We ran HISS on monoclinic HfNb2C2 (space group C2/m, No. 12) and found that its calculated electronic band gap is 0.0 eV.